Computed values

Compound, Space group, System, Theory, Remark, Result, experiment
CuCd₂GaS₄, "Cm, #8", "(010) surface plane, d_slab = 7.8 Å", DFT (LDA), -, electron affinity 4.34 eV, -
CrB-type MnB, -, "(001) surface plane, d_slab = 4.4 Å", r2SCAN+rVV10, -, work function Φ 4.63 eV, -
VPt₃S₄Se₄, -, sheet, HISS, -, calculated maximum gap around the Fermi energy 1.416 eV; calculated highest occupied to lowest unoccupied eigenvalue gap 1.416 eV; max. atomic spin moment m_s 1.254 μ_B, -
Fe₅Co₂Ni, "Pm, #6", "neutral vacancy on the nickel sublattice (V_Ni), 32 atoms per supercell", DFT (r2SCAN), -, mean outward displacement of first-shell atoms from the defect site -0.077 Å; maximum displacement of a host atom from its unrelaxed position 0.116 Å, -
Na₂GeHfSe₄, "P2/m, #10", "indium replacing germanium (In_Ge), 1 out of 4", DFT-PBEsol, -, calculated maximum gap around the Fermi energy 0.560 eV; calculated highest occupied to lowest unoccupied eigenvalue gap 0.000 eV, -
Ca₆AgGa₅, "Cmmm, #65", "(010) surface plane, d_slab = 7.7 Å", HSEsol, doubtful, density of states N(E) averaged over approximately E_F ± 0.2 eV 0.610 states/eV per atom, -
Mn₂Ga₂Sn, "P3̄m1, #164", -, DFT-PBEsol, -, total magnetic moment per atom 0.86 μ_B/atom, -
orthorhombic CaNbO₃, -, "(100) surface plane, d_slab = 5.6 Å", DFT-PBEsol, -, work function Φ 2.88 eV, -
Ga₂Al₅P₅As₂, "Cm, #8", "neutral vacancy on the aluminum sublattice (V_Al) (site 5 of 5), 28 atoms per supercell", hybrid DFT (HSE06), -, calculated maximum gap around the Fermi energy 1.439 eV; calculated highest occupied to lowest unoccupied eigenvalue gap 0.000 eV, -
Ba2SrTeO6, R-3, "Ca substituting for Sr, 1 in 4", DFT (r2SCAN), -, a-axis lattice constant 6.070 Å; c-axis length 14.72 Å; average distance from the impurity site to the 6 nearest atoms 2.330 Å; volume change per atom -1.583 %, -
Nb₅Ru₃, "P4/mmm, #123", "neutral niobium-on-ruthenium antisite (Nb_Ru) (site 2 of 2), 32-site supercell, μ_Ru at the Ru-rich limit", r2SCAN+rVV10, doubtful: it includes the strain energy of another functional's geometry, E_f -0.32 eV, -
FeGa3, P42/mnm, -, HISS, -, calculated maximum gap around the Fermi energy 1.025 eV; calculated highest occupied to lowest unoccupied eigenvalue gap 1.025 eV, -
TiVSnS₆, "R3, #146", -, DFT (LDA), -, density of states N(E) averaged over approximately E_F ± 0.2 eV 0.300 states/eV per atom, -
Zr₂Ni₂Sn, "P4₂/mnm, #136", "(100) surface plane, d_slab = 7.0 Å", r2SCAN+rVV10, -, calculated band gap E_g 0.00 eV, -
Sc₃InO₆, "R3̄, #148", "lead replacing scandium (Pb_Sc) (site 1 of 2), 1 out of 12", TASK, -, total spin moment per cell 1 μ_B; max. atomic spin moment m_s 0.284 μ_B, -
hexagonal La₂O₃, "P3̄m1, #164", "sulfur replacing oxygen (S_O) (6-fold site), 1 out of 18", SCAN+rVV10, doubtful: it includes the strain energy of another functional's geometry, substitution energy E_sub 2.11 eV, -
NbPd₂Al₃, "P4/mmm, #123", "(101) surface plane, d_slab = 5.6 Å", DFT (r2SCAN), -, work function Φ 4.47 eV, -
K₂PdS₂, -, "(100) film, ~9 Å thick, outermost K replaced by Na", optPBE-vdW, -, work function Φ 3.57 eV, -
In₂Al₃PAs₄, "R3m, #160", "gallium replacing indium (Ga_In) (site 2 of 2), 1 out of 8", SevenNet-0 (machine-learned potential), -, substitution energy E_sub -0.38 eV, -
MgZrPdZn, "F4̄3m, #216", -, DFT (r2SCAN), -, a-axis lattice constant 6.516 Å, -
anatase TiO2, I41/amd, "(110) surface, 6.7 Å film", Buckingham (force field), -, surface energy γ 2.22 J/m^2, "TiO2 (anatase, I41/amd): mean surface energy = 0.74 J/m² (anhydrous surface)"
ScTe, "P4/nmm, #129", "(110) surface plane, d_slab = 8.4 Å", DFT (r2SCAN), doubtful, work function Φ 3.27 eV, -
Ni₄ZnAl₃, "P4/mmm, #123", "(110) surface plane, d_slab = 6.1 Å", HSE12, -, density of states N(E) averaged over approximately E_F ± 0.2 eV 0.268 states/eV per atom, -
PbCd3S4, Cm, "Se substituting for S (next to 3 Cd), 1 in 16", hybrid DFT (HSE06), doubtful: it includes the strain energy of another functional's geometry, substitution energy E_sub 0.14 eV, -